Q: What does DFT-PBEsol give for the (11-20) surface of rhombohedral IrNiSi<sub>4</sub> (space group R-3m) (3.9 Å slab)?
A: The calculated energy gap is 0.00 eV.

Task: estimate the DFT-r2SCAN result for the (11-20) surface of hexagonal ZrIrAs (space group P-6m2) (4.3 Å slab).
Answer: E<sub>vac</sub> − E<sub>F</sub> 4.45 eV

Q: What does DFT-HSE06 give for Cd substituting for Hg in Cu2HgGeS3Se (space group Cm) (1 in 4)?
A: The calculated largest spacing between adjacent energy levels near the Fermi level is 1.105 eV and the calculated HOMO-LUMO energy gap ΔE<sub>HL</sub> is 1.105 eV.

Q: What does DFT-PBEsol give for a neutral missing Al atom (v<sub>Al</sub>) in rhombohedral Ba<sub>2</sub>PdCuAl<sub>6</sub> (space group R-3m) (40 atoms per supercell)?
A: The average DOS within approximately ±0.4 eV of the Fermi level is 0.355 states/eV per atom.

Q: What does N12-SX give for K4CdP2 (space group R-3m)?
A: The calculated energy gap is 1.63 eV.

Task: estimate the PET-OMat-S (machine-learned potential) result for tetragonal TaNbMoMn (space group P4mm).
Answer: stiffness matrix element C44 53.48 GPa, Poisson's ratio (Voigt–Reuss–Hill average) 0.349, longitudinal sound velocity v<sub>l</sub> (polycrystalline) 5.297 km s⁻¹, polycrystalline transverse sound velocity 2.552 km s⁻¹ and elastic-constant Debye temperature T<sub>D</sub> 340.9 K

Task: estimate the DFT (LDA) result for a neutral Sn-on-Te antisite (next to 2 Hg, 1 Pb and 3 Sn) in Pb2Sn3HgTe6 (space group P-1) (36-atom cell, from the pure elements).
Answer: defect formation energy 0.79 eV

Q: What does DFT-r2SCAN give for a neutral Sb vacancy (site 1 of 3) in In2PSb (space group P3m1) (36-atom cell, from the pure elements) (remark: doubtful: it includes the strain energy of another functional's geometry)?
A: The defect formation energy is 2.27 eV.